* CuHf4N3 (space group #166): DFT-r2SCAN L* value 81, a* value 6, b* -4, CIELAB chroma C* 7
* Mg2TiTaN4 (space group #10): DFT-r2SCAN L* value 54, a* value -4, b* -16, CIELAB chroma C* 17
* Ta4NbSn (space group #12): DFT-r2SCAN L* value 79, a* value -1, b* 2, CIELAB chroma C* 2
* TiPdCuZn (space group #216): DFT-r2SCAN L* value 73, a* value 1, b* 6, CIELAB chroma C* 6
* ScPd5 (space group #65): DFT-r2SCAN L* value 78, a* value -1, b* -5, CIELAB chroma C* 5
* CrNiRuGa (space group #216): DFT-r2SCAN L* value 80, a* value -6, b* 3, CIELAB chroma C* 7
* CrNiPt2 (space group P4/mmm): DFT-r2SCAN L* value 81, a* value -4, b* -5, CIELAB chroma C* 6
* Mg5Zn (space group #123): DFT-r2SCAN L* value 97, a* value 0.00, b* 0.00, CIELAB chroma C* 0.00